Simulation summary

rock-salt LiBr (Fm-3m)
functional: DFT (LDA)
mean electron effective mass: 0.34 electron masses

cubic ordered Cs0.25Na0.75I (Pm-3m)
functional: DFT-PBEsol
mean electron effective mass: 0.30 electron masses